{"formula": "non-crystalline InGaZnO4 carrying 6.9 OH per nm² of surface", "case": "surface Ga atom (bonded to 3 O, and to N of the adsorbate; 1.2 Å below the adsorbate-free surface's top heavy atom) beside the adsorbed product of the step O-Ti(NMe2)3* + H2O → O-Ti(NMe2)2(OH)* + HNMe2 (earlier: Ti(NMe2)4 binds at O-H and loses NMe2 as HNMe2), at a coverage of 0.86/nm²", "xc": "HSE06 ΔSCF on r2SCAN+rVV10 geometries", "remark": "its lab check passed, but had no case like this; one small patch, and a learned potential made the glass; the surface is metastable, as it has a lower form; its calibration, in a metal, may not carry over; the product may have lower forms", "E_B(Ga 2p3/2) (adsorbate-free surface E_vac = 0, calibrated to one experimental line) [eV]": 1122.12}
{"formula": "bare GaN(10-10)", "case": "surface Ga atom (bonded to H and 3 N; 0.1 Å above the adsorbate-free surface's top heavy atom) beside reacted GeH4 (split into GeH3 (on N) and H (on Ga)), coverage 1.01 per nm²", "xc": "HSE06 ΔSCF on r2SCAN+rVV10 geometries", "remark": "its lab check passed, but had no case like this; its calibration, in a metal, may not carry over; other products may be lower", "E_B(Ga 2p3/2) (adsorbate-free surface E_vac = 0, calibrated to one experimental line) [eV]": 1121.88}
{"formula": "β-Ga2O3 (010) surface without adsorbates", "case": "surface Ga atom (bonded to 3 O, and to O of the adsorbate; 0.1 Å below the adsorbate-free surface's top heavy atom) beside intact adsorbed EtOH, at a coverage of 0.73/nm²", "xc": "r2SCAN ΔSCF on r2SCAN+rVV10 geometries", "remark": "its lab check passed, but had no case like this; the surface is metastable, as it has a lower form; its calibration, in a metal, may not carry over", "E_B(Ga 2p3/2) (adsorbate-free surface E_vac = 0, calibrated to one experimental line) [eV]": 1122.95}